Within LAK on r2SCAN geometries, an O atom (bonded to 3 In; 3.50 Å from the defect) at interstitial H (charge -1; as a hydroxyl; nearest metals Zn at 2.4 Å, Ga at 2.5 Å, In at 2.5 Å, In at 2.8 Å and Ga at 3.2 Å) in low-density a-InGaZnO<sub>4</sub> (ρ = 5.53 g/cm³) (remark: such values missed their lab check; a learned potential made the glass; metals trap two of the electrons, and in HSE06 such forms are almost never as stable as charge +1; includes a lasting rearrangement of the glass) is found to have a quadrupole coupling C_Q of ¹⁷O of 4.69 MHz.